First-principles data

Task: estimate the r2SCAN+D3(BJ) result for monoclinic C2Cl6Zn (P21/c, no. 14) (at 2 GPa).
Answer: volume 21.3 Å3/atom

Q: What does EAM (force field) give for orthorhombic W3Cu (Immm, no. 71) (remark: doubtful: it relaxed to a cell whose proportions differ from the given one's by over 8%)?
A: The volume is 15.4 Å3/atom.